First-principles data

With PBEsol, we obtain for monoclinic Al1 N4 Sc3 in P2₁/m, no. 11 a lattice parameter a of 5.368 angstrom, a unit-cell parameter b of 3.096 angstrom, a lattice parameter c of 10.25 angstrom, a theoretical density of 4.306 g cm⁻³, a mean nearest-neighbor separation of 2.160 angstrom and a β (conventional cell) of 99.61 degrees. Calculations on Cd substituting for Ga in In3GaSe4 in Cm (under +1% of biaxial strain in the (10-10) plane, 1 in 4) with PBE+D3(BJ) yield a lattice parameter a of 6.909 angstrom, a unit-cell parameter b of 4.005 angstrom, a lattice parameter c of 16.64 angstrom, a ⟨d⟩ from the doped site to its 4 NNs of 2.681 angstrom and a relative change in volume per atom of 0.980 %.